Simulation summary

LiBaSr₃Bi₃O₁₂ [R3̄m]; HSE06; theoretical Eg: 2.17 eV
Sc₂CuGe₂ [C2/m]; MACE-MPA-0 (machine-learned potential); lowest q = 0 optical phonon frequency ν_opt (minus sign if imaginary): 75.08 cm⁻¹
Ni₄SnGeS₈ [F4̄3m]; HSE06; cell volume per atom: 17.3 A^3/atom
MnPd4Cu4 [I4/mmm]; HISS; DOS within ~0.2 eV of EF: 0.229 states/eV per atom; spin polarisation near the Fermi level: -7.33 %; maximum local spin moment: 4.364 μ_B
ZrCu5Al7 [C2]; r²SCAN; lattice parameter along the a axis: 9.929 angstrom; cell parameter along the b axis: 8.510 angstrom; c lattice constant: 5.055 angstrom
CuZn₂P₂O₈ (001) [P1̄], 12.3 Å film; HSE06; average distance from each atom to its closest neighbor: 1.626 angstrom; slab thickness between the outermost nuclei: 10.68 angstrom; shortest interatomic distance: 1.514 angstrom
MgScNi₄ [F4̄3m]; LAK; DOS within ~0.4 eV of EF: 0.767 states/eV per atom
Ti2ZnAl3, (100) film, about 8 Å thick (on the ordered crystal's own axes), with In for the outermost Al; GGA-PBEsol; average distance from each atom to its closest neighbor: 2.734 angstrom; z_max − z_min of the atomic positions: 6.671 angstrom; first-neighbor distance from a substitutional site to the film's host atoms: 2.829 angstrom